DFT results

Calculations on a surface O atom (bonded to Si, and to Sn of the adsorbate; 0.3 Å below the adsorbate-free surface's top heavy atom) beside the adsorbed product of the step O-SnMe(NMe2)2* + O3 → O-Sn(NMe2)2(OOOMe)* (earlier: SnMe(NMe2)3 binds at O-H and loses NMe2 as HNMe2) on hydroxylated α-cristobalite SiO₂(101) (single silanols, 4.9 OH/nm²) (coverage 0.61 per nm²) with PBEsol ΔSCF on r2SCAN+rVV10 geometries (remark: its lab check passed, but had no case like this; the product may have lower forms) yield a BE(O 1s) relative to E_vac of the surface prior to adsorption (single-line experimental calibration) of 537.11 eV and an O 1s chemical shift referenced to the substrate's own O 1s line of -0.83 eV.
With PBEsol ΔSCF on r2SCAN+rVV10 geometries, we obtain for a surface O atom (bonded to 3 Hf, and to Hf of the adsorbate; 0.3 Å below the adsorbate-free surface's top heavy atom) beside intact adsorbed HfI4 on clean (1̄11) face of HfO₂ in the monoclinic phase (coverage 0.76 per nm²) (remark: its lab check passed, but had no case like this) a BE(O 1s) relative to E_vac of the surface prior to adsorption (single-line experimental calibration) of 535.64 eV and an O 1s chemical shift referenced to the substrate's own O 1s line of -0.01 eV.